{"formula": "Sn atom dissolved interstitially in amorphous W39Si23N38", "case": "atom relaxed after insertion at the largest voids, unweighted mean over sites", "xc": "r2SCAN meta-GGA", "remark": "this method missed its lab check; a learned potential made the glass; an estimate, as the glass settled further at some sites; other atoms move most in some hops; the glass settled further at some sites; single hops understate the barrier to diffusion", "transition-state solution energy for the easiest hop, relative to bulk tin [eV]": 3.64}
{"formula": "a-In–Ga–Zn–O with cation ratio In:Ga:Zn = 1:2:1", "case": "H atom (neighbours Ga at 1.58 Å (which has 3 O), Ga at 1.98 Å (4 O); nearest O at 2.35 and 2.54 Å) at an O vacancy with one H 2.4 Å away (charge -1; as H on metal; the missing O was bonded to 3 Ga; the metals nearest to the vacant site are Ga at 1.4 Å, Zn at 2.0 Å, Ga at 2.3 Å, Zn at 3.0 Å and Ga at 3.2 Å)", "xc": "HSE06 on r2SCAN geometries", "remark": "such values missed their lab check, which had only other elements; a learned potential made the glass; metals trap two of the electrons, and in HSE06 such forms are almost never as stable as charge +1", "C_Q(²H) [MHz]": 0.072, "quadrupole asymmetry parameter η": 0.34}